We ran PBEsol on HSE06 geometries on the model's 18 O atoms bonded to four Hf in the amorphous HfO2 in a stack of HfO2 on In-terminated InAs(001) (remark: atoms' shifts narrowly missed their lab check; one small model of the interface) and found that its mean O 1s chemical shift (initial state) from the average binding energy in the bulk-like region of the amorphous HfO2 is 0.24 eV, its minimum initial-state ΔBE(O 1s) vs. mean line in the a-HfO2 interior is -0.28 eV and its upper end of the range of initial-state O 1s binding-energy shifts from the average line inside the a-HfO2 is 0.54 eV. We ran r2SCAN ΔSCF on r2SCAN+rVV10 geometries on an N atom (in C4H12NSi; bonded to 2 C and Si; accepting an H bond from O) of the adsorbed product of the step O-H* + SiMe2(NMe2)2 → O-SiMe2(NMe2)* + HNMe2 on α-cristobalite SiO2(101) surface with 4.9 single silanol groups per nm² (coverage 0.61 per nm²) (remark: its lab check passed, but had no case like this; the product may have lower forms) and found that its N 1s XPS peak position on a binding-energy scale zeroed at the adsorbate-free surface's vacuum level and calibrated with one measured line is 404.57 eV. We ran r2SCAN meta-GGA on vacancy-mediated migration of Mo in WSi2 (I4/mmm, #139) (on W's site, paired with a vacancy of W, rich limits set by the pure elements or spontaneous vacancies, ignoring other compounds) (remark: this method missed its lab check; may not be converged with the cell's size; a structure wasn't relaxed in its final electronic state; an upper bound; diffusion in real samples may be far faster) and found that its Ea for diffusion, equilibrium cv, W-rich is 10.42 eV and its Ea for diffusion, equilibrium cv, Si-rich is 9.49 eV. We ran HSE06-D3(BJ)//r2SCAN+rVV10 on the etch step H2O2(g) → H2O (near the surface, with no covalent bond to it) + O (on its neighbour Si and the site's own Si), with the surface's Si-Si (the named bond) parted (the first reaction of H2O2 near the Si-Si back bond of (*Si)3SiH) on Si(111) with one H on each top Si atom (1.15 nm² cell) (remark: not checked against measurements) and found that its adsorption energy of the reactant in the initial state, negative when bound is -0.16 eV and its ΔE from the separated reactants to the product is -4.41 eV. We ran harmonic transition-state theory on optB88-vdW//rev-vdW-DF2 on Al(CH3)2BrCl_ads → Al(CH3)2Cl_ads + Br_ads on aluminum-terminated Al3Ta(110) (remark: the same calculation in rev-vdW-DF2 missed its lab check on barriers) and found that its log10(kf/s⁻¹) at 200 °C is 6.8, its log10(kf/s⁻¹) at 300 °C is 7.8, its log10(kf/s⁻¹) at 400 °C is 8.6 and its 300 °C reverse rate constant per site at unit coverages, log10(k/s⁻¹) is 6.9. We ran LAK on D019 MgCd3 (r2SCAN structure) and found that its average carrier speed at the Fermi level is 11.6 ×10⁵ m/s. We ran optB88-vdW//rev-vdW-DF2 on the reaction Ta(N(CH3)2)5(g) + Si2H6(g) → TaSi2(s) + 5 CH3NCH2(g) + 11/2 H2(g) (remark: this method missed its lab check, putting depositions too far uphill) and found that its reaction energy without zero-point or thermal corrections is 5.70 eV, its reaction free energy ΔG(T = 200 °C, pi = 1 bar for each gas) is -0.94 eV, its reaction free energy ΔG(T = 300 °C, pi = 1 bar for each gas) is -2.12 eV and its reaction free energy ΔG(T = 400 °C, pi = 1 bar for each gas) is -3.30 eV. When a substitutional In impurity at the Mg site in sellaite (MgF2) is calculated with HSE06 hybrid DFT (remark: a charge may not be stable; the host's gap may be too narrow; this method missed its lab check), the donor level (+/0) above Ev is 6.80 eV, the donor level (+/0) below Ec is 2.66 eV, the acceptor level (0/-) above Ev is 6.99 eV and the acceptor level (0/-) below Ec is 2.47 eV.